Simulation summary

Cu substituting for Ni at the Σ5 (310)[001] symmetric tilt grain boundary in NiAl with the CsCl structure, one solute atom per 0.78 nm²
functional: DFT (r2SCAN)
remark: not checked against measurements; the host has moments that may be an artifact
change in Griffith work of interfacial separation per solute atom (Rice-Wang, negative if embrittling), solute kept at the site where cleavage finds it: -0.47 eV
Δ(2γ_int), solute left at its as-cleaved site: -0.10 J/m2
free-surface segregation energy ΔE_seg^FS in NiAl, relative to the solute on a substitutional bulk site, with the solute where cleavage leaves it (negative = segregation favored): -0.73 eV

orthorhombic PtCaGe (#62), r2SCAN structure, axes b < a < c
functional: r2SCAN + spin-orbit coupling + Boltzmann transport with a constant mean free path
remark: the same calculation in r2SCAN missed its lab check; a component's sign depends on the scattering that is assumed
ordinary Hall coefficient R0 at 295 K in a weak field parallel to a (negative for electron-like carriers): 4.81 ×10⁻¹⁰ m³/C
ordinary Hall coefficient R0 at 295 K in a weak field parallel to b (negative for electron-like carriers): -0.506 ×10⁻¹⁰ m³/C
ordinary Hall resistivity per unit field ρH/B at 295 K for weak B along c (negative for electron-like conduction): -3.25 ×10⁻¹⁰ m³/C
295 K ordinary Hall coeff. (low field, avg. over directions, − for electrons, + for holes): 0.352 ×10⁻¹⁰ m³/C

V_OH defect (one H inside an O vacancy) in a-In-Ga-Zn-O with In:Ga:Zn = 4:1:1, charge +1, with H bonded to In at 1.93 Å, In at 2.08 Å, and 2.81 Å from the nearest O
functional: DFT (r2SCAN)
remark: a learned potential made the glass; this method's wavenumbers just missed their lab check
highest hydrogen mode frequency, harmonic: 1250 cm^-1
Bader charge on H: -0.48 e

amorphous Ga2O3, O atom (bonded to 3 Ga; 3.43 Å from the defect) at interstitial H (charge +1; as a hydroxyl; nearest metals Ga at 2.3 Å, Ga at 2.6 Å, Ga at 2.7 Å, Ga at 2.8 Å and Ga at 2.9 Å)
functional: DFT (r2SCAN)
remark: not checked against measurements; a learned potential made the glass; includes a lasting rearrangement of the glass; without the cell's charged background, about 0.2 eV higher per unit of positive charge; with the core hole its sign may differ
O 1s binding energy shift in the initial-state approximation, relative to the O mean in the pristine film: 0.20 eV
ΔEB(O 1s, initial state) with respect to the same site in the defect-free cell: 0.17 eV

gaseous InMe2(CH2Ph)⁺, doublet, cation of: (benzyl)dimethylindium
functional: ωB97X-D3(BJ)
shortest central atom–ligand distance d(In–C): 2.091 Å
longest In(center)–C(ligand) distance: 2.855 Å
smallest ∠(C–In–C): 94 °
largest C–In–C bond angle: 159 °

clean Ru(0001), reaction [C5H7O2]* + Ru(PhEt)(Et-chd) → [C5H7O2]Ru(PhEt)* + Et-chd (Ru(PhEt)(Et-chd) = (1-ethyl-1,4-cyclohexadiene)(ethylbenzene)ruthenium) at a full inhibitor layer of acetylacetone (enol) (bound by Hacac → C5H7O2* + ½ H2; 2.5 per nm²), 1.57 nm² cell, gas at 10 Pa
functional: transition-state theory on r2SCAN+rVV10
remark: not checked against measurements; from a constrained structure, not a true saddle; the constraint may raise the top; the true top may be higher; with estimated vibrations
Ea(from adsorbed state, 250 °C) in the Arrhenius rate law: 2.58 eV
base-10 logarithm of the Arrhenius A factor for reaction from the adsorbed precursor state in s⁻¹ at 250 °C: 15.0
log10 of the surface reaction rate constant relative to the adsorbed state, k in s⁻¹, T = 250 °C: -9.8
lg of the reactive collision probability at the surface at 250 °C: -20.0

cubic Al₂Au (#225), fluorite-type structure, in tension along [110], other stresses relaxed
functional: DFT (r2SCAN)
effective elastic modulus of the slowest sound wave at tensile strain ε = 15%: 10.9 GPa

gaseous TiClBr, name: bromochlorotitanium
functional: ωB97M-V without VV10//ωB97X-D3(BJ)
remark: not checked against measurements
mean electronic polarisability at zero frequency: 10.8 Å³